{"compound": "Pd8SnSb2", "space_group": "C2/m", "method": "r²SCAN", "number of electrons in occupied 4d states per Pd atom": 9.4, "occupied Pd 4d band center relative to the Fermi level [eV]": -2.94, "number of electrons in occupied 5s states per Sn atom": 1.3, "occupied Sn 5s band center relative to the Fermi level [eV]": -8.21, "number of electrons in occupied 5p states per Sn atom": 2.6, "occupied Sn 5p band center relative to the Fermi level [eV]": -3.89}
{"compound": "Na2GaMoF8", "space_group": "Cmmm", "method": "r2SCAN+U", "shortest Ga–F distance [angstrom]": 1.83, "shortest Mo–F distance [angstrom]": 2.02, "shortest Na–F distance [angstrom]": 2.20}